Simulation summary

When Na6TlI8 (Fm-3m) is calculated with r2SCAN+rVV10, the theoretical density is 4.36 g cm⁻³, the energy relative to the most stable decomposition products is 32 meV atom⁻¹, the atomization energy per atom is 2.62 eV per atom and the D(EF) is 0.33 per eV per atom.
When Co2Al9 (P21/c) is calculated with DFT (r2SCAN), the majority-minus-minority spin polarisation of the current is 0.00 %, the ωp,min over all directions is 2.41 eV, the intraband plasma frequency maximised over crystal directions is 3.85 eV, the ρλ product is 26.4 10⁻¹⁶ Ω m², the (ρλ)_min (best transport axis) is 18.4 10⁻¹⁶ Ω m² and the ρλ along the worst axis is 38.9 10⁻¹⁶ Ω m².
We ran HSEsol on RuGa15Bi8P8 (P1) and found that its mean atomic volume is 24.4 Å3/atom.
When Na2Ti3O7 (sodium trititanate) (P2_1/m) is calculated with DFT (r2SCAN), the theoretical density is 3.46 g cm⁻³, the energy relative to the most stable decomposition products is 8 meV atom⁻¹ and the atomization energy per atom is 6.03 eV per atom. As measured, it has a density of 3.507 g/cm³.